Computed values

1. orthorhombic MgYZn<sub>2</sub>In [F222, #22]: r2SCAN meta-GGA DOS within ~0.4 eV of E<sub>F</sub> 0.426 states/eV per atom
2. trigonal Ca<sub>3</sub>LaPt<sub>8</sub> [P3m1, #156], neutral vacancy on the Pt sublattice (site 1 of 4), simulation box of 36 atoms: MGGAC DOS within ~0.4 eV of E<sub>F</sub> 0.493 states/eV per atom
3. hexagonal SrRh<sub>6</sub>As<sub>4</sub> [P-6m2, #187], As-site Bi (9-fold site), substituted fraction x = 1/12: r2SCAN meta-GGA DOS within ~0.4 eV of E<sub>F</sub> 0.470 states/eV per atom
4. tetragonal Sc<sub>2</sub>TiRh<sub>5</sub>B<sub>2</sub> [P4/mbm, #127], Sc-site La, substituted fraction x = 1/8: r2SCAN+SOC DOS within ~0.4 eV of E<sub>F</sub> 0.309 states/eV per atom
5. SrIrCuZn [R3m], neutral Ir-on-Zn antisite, 32-atom cell: HSE06 hybrid DFT DOS within ~0.4 eV of E<sub>F</sub> 0.362 states/eV per atom
6. monoclinic BaAu<sub>3</sub>Si [C2/m, #12], Ba-site Hf, substituted fraction x = 1/6: HSE06 hybrid DFT DOS within ~0.4 eV of E<sub>F</sub> 0.309 states/eV per atom
7. tetragonal Mn<sub>6</sub>FePt [P4/mmm, #123], Mn-site Cu (next to 2 Fe, 8 Mn and 2 Pt), substituted fraction x = 1/24: DFT (PBEsol) (remark: doubtful: the cells may be in different spin or electronic states, so their differences needn't come from the stated change) DOS within ~0.4 eV of E<sub>F</sub> 1.036 states/eV per atom, spin polarization ratio near the Fermi energy 6.49 %, total magnetization of the cell 9.962 Bohr magnetons, maximum local spin moment 2.291 Bohr magnetons
8. triclinic Ca<sub>3</sub>Cu<sub>8</sub>Ga<sub>3</sub> [P-1, #2], neutral antisite Cu on the Ga sublattice (4-fold site), simulation box of 28 atoms: r2SCAN meta-GGA DOS within ~0.4 eV of E<sub>F</sub> 0.387 states/eV per atom
9. Au3Al2 [Pnma], Ag substituting for Au (next to 6 Al and 4 Au), 1 in 24: BEEF-vdW DOS within ~0.4 eV of E<sub>F</sub> 0.244 states/eV per atom
10. Sc4Ru3Co [I4/mmm], neutral C interstitial, 32-atom cell: DFT (PBEsol) (remark: doubtful) DOS within ~0.4 eV of E<sub>F</sub> 0.724 states/eV per atom
11. Ti3Pt [Pm-3n], Be substituting for Pt, 1 in 8: r2SCAN meta-GGA DOS within ~0.4 eV of E<sub>F</sub> 1.150 states/eV per atom
12. A15 Mo<sub>3</sub>Al [Pm-3n, #223], Mo-site Zn, substituted fraction x = 1/24: HSEsol DOS within ~0.4 eV of E<sub>F</sub> 0.382 states/eV per atom
13. Y9In3N2 [P-3m1], Fe substituting for In (site 2 of 2), 1 in 6: r2SCAN meta-GGA DOS within ~0.4 eV of E<sub>F</sub> 0.623 states/eV per atom, spin polarization ratio near the Fermi energy -17.09 %, total magnetization of the cell 0.405 Bohr magnetons, maximum local spin moment 3.253 Bohr magnetons
14. trigonal HfTiN [P3m1, #156], neutral antisite Ti on the Hf sublattice, simulation box of 27 atoms: DFT (PBEsol) DOS within ~0.4 eV of E<sub>F</sub> 0.776 states/eV per atom
15. tetragonal CaY<sub>3</sub>Si<sub>8</sub> [P-4m2, #115], neutral vacancy on the Y sublattice (site 2 of 2), simulation box of 48 atoms: DFT (PBEsol) DOS within ~0.4 eV of E<sub>F</sub> 0.387 states/eV per atom
16. RuAgO4 [C2/c], Mn substituting for Ru, 1 in 4: HISS DOS within ~0.4 eV of E<sub>F</sub> 0.188 states/eV per atom